First-principles data

Formula, Case, Functional, Remark, "Br 3d5/2 XPS BE shift (ref. Br bonded to Br in Br2 gas, adsorbate-free surface WF added) [eV]", "Br 3d5/2 core-level shift in the initial-state approximation (referenced to Br bonded to Br in gas-phase Br2, with the pre-adsorption work function added) [eV]", Final-state contribution ΔE_final to the Br 3d5/2 BE shift from Br bonded to a neighboring Br in gaseous Br2 (vacuum-referenced by adding the adsorbate-free surface's work function) [eV]
adsorbate-free Co(0001), "Br atom (bonded to 3 Co of the surface; one of 2 alike) of reacted Br2 (split into 2 × Br (on Co)), adsorption density 1.19 nm⁻²", r2SCAN ΔSCF on r2SCAN+rVV10 geometries, not checked against measurements; other products may be lower, -3.43, -0.20, -3.23